According to DFT-r2SCAN, an O atom (bonded to 3 In and 1 Zn; 2.94 Å from the defect) at interstitial H (charge -1; as a hydroxyl; nearest metals Zn at 2.4 Å, Zn at 2.4 Å, Zn at 2.5 Å, In at 2.5 Å and In at 3.1 Å) in non-crystalline In-Zn oxide of metal composition In:Zn = 5:1 (remark: not checked against measurements; a learned potential made the glass; metals trap two of the electrons, and in HSE06 such forms are almost never as stable as charge +1; includes a lasting rearrangement of the glass; without the cell's charged background, about 0.2 eV higher per unit of positive charge; with the core hole its sign may differ) has an initial-state O 1s binding-energy shift (relative to its element's mean in the defect-free film) of -0.11 eV and an initial-state O 1s binding-energy shift (relative to the same atom without the defect) of 0.07 eV.
According to r2SCAN with semicore states, an O atom (bonded to 3 In and 1 Ga at 1.88 to 2.28 Å) in non-crystalline In-Ga oxide of metal composition In:Ga = 1:1 (quenched structure 5, no defects) (remark: such values missed their lab check; a learned potential made the glass; the sign means little, as η is near 1) has a quadrupole coupling C_Q of ¹⁷O of -2.96 MHz.
At the PBE0-D3(BJ)/SMD//B3LYP-D4 with no outer waters level, the conversion of aqueous [Ru(C5H7O2)(H2O)4]²⁺ to [Ru(C5H7O2)2(H2O)2]⁺ with uptake of one C5H7O2⁻ and loss of 2 H2O (ligand, in any protonation state: acetylacetonate) (remark: the same calculation in ωB97M-V/SMD missed its lab check; the method's mean absolute error on like measurements is 10.0 log units) shows a log10 of the binding constant at 25 °C of 24.6.
According to LAK on r2SCAN geometries, an In atom (bonded to 4 O and 1 H; to 6 O without the defect; 1.91 Å from the defect) at interstitial H (charge -1; as H on metal; nearest metals Ga at 1.8 Å, In at 1.9 Å, Ga at 3.1 Å, Ga at 3.3 Å and Ga at 3.3 Å) in amorphous phase of In-Ga-Zn-O with 1:3:2 cation stoichiometry (remark: such values missed their lab check, which had only other elements; a learned potential made the glass; usually not the lowest form at this charge; includes a lasting rearrangement of the glass) has a quadrupole coupling C_Q of ¹¹⁵In of -270 MHz.
According to RPBE//rev-vdW-DF2, CH3CHOH(ads) on Mo(110) with an initial acetylacetonate coverage of 2.3 per nm² (1.75 nm² cell, acac: acetylacetonate) (remark: the same calculation in rev-vdW-DF2 missed its lab check on clean surfaces; the layer has a lower arrangement that the search missed; the clean surface's cell may differ in width) has a change in adsorption energy from the clean surface (positive if weaker) of 0.86 eV.
According to DD-PBE0 on r2SCAN geometries, interstitial Ge in amorphous SiOCN containing 11% H (charge state 0, ground-state site in each structural model, averaged over models) (remark: not checked against measurements; the glass is a bond-switching model) has a solution energy (against a free Ge atom) of -2.16 eV.
According to PBEsol on r2SCAN geometries, Ca solute in Ir (No. 225) (remark: the same calculation in r2SCAN missed its lab check on differences between solutes) has an equilibrium activation energy of diffusion by vacancies, from its most stable site of 4.17 eV.
According to DFT-r2SCAN, diffusion of the interstitial C along the coincidence interface of tetragonal WSi2(110) with Ta-terminated WC-type TaN(0001) (matched at 4:9 surface cells, rotated by 0.2°, TaN strained by 3.1% and 2.3%) (remark: this method missed its lab check; an idealized interface) has a migration barrier (along [-111]) of 2.10 eV, a migration barrier (in the plane, perpendicular to [-111]) of 2.31 eV, a migration barrier in the easiest direction minus the bulk's of 1.21 eV and a migration barrier in the easiest direction minus the bulk's, plus the segregation energy of -3.26 eV.
According to DFT-r2SCAN, an O atom (bonded to 1 In, 1 Ga and 1 Zn; 3.09 Å from the defect) at interstitial H (charge -1; as a hydroxyl; nearest metals Ga at 2.3 Å, Zn at 2.6 Å, Ga at 2.6 Å, In at 2.8 Å and Zn at 2.9 Å) in amorphous phase of In-Ga-Zn-O with 1:4:1 cation stoichiometry (remark: not checked against measurements; a learned potential made the glass; metals trap two of the electrons, and in HSE06 such forms are almost never as stable as charge +1; includes a lasting rearrangement of the glass; without the cell's charged background, about 0.2 eV higher per unit of positive charge; with the core hole its sign may differ) has an initial-state O 1s binding-energy shift (relative to its element's mean in the defect-free film) of -0.53 eV and an initial-state O 1s binding-energy shift (relative to the same atom without the defect) of 0.01 eV.
According to CCSD(T)//ωB97X-D3(BJ), the gas-phase dissociative electron attachment e⁻ + AsH(NEtMe)2 → As(NEtMe)2⁻ + H (remark: not checked against measurements) has a thermochemical threshold energy at 0 K of 1.98 eV.
According to r2SCAN+rVV10, the reaction O(surface) + 1/2 S2(g) → S(surface) + 1/2 O2(g) on initially clean monoclinic WO3(001) with 5.5 O atoms per nm² replaced by S (A = 1.08 nm² per surface cell) (remark: not checked against measurements) has a mean reaction energy (from zero up to this coverage) of 1.95 eV.
At the ωB97M-V/SMD//B3LYP-D4 level, the aqueous cleavage of the Si-C bond of the corner unit SiH-CH2 of the Si4(CH2)6 cage, H-terminated at its other corners (cluster model of SiC), by OH⁻ (1 M etchant, +3 explicit H2O, direct reaction, no adduct formed) (remark: this method missed its lab check) shows an electronic energy of the reactant complex relative to the separated reactants of -23.8 kJ/mol, an electronic energy of the first transition state relative to the separated reactants (Si-O forms and Si-C breaks) of 79.3 kJ/mol, an electronic energy of the intermediate relative to the separated reactants (with the bond broken and a new group on the center) of 61.1 kJ/mol, an electronic energy of the second transition state relative to the separated reactants (H transfer) of 65.3 kJ/mol and an electronic energy of the product complex relative to the separated reactants of -119.3 kJ/mol.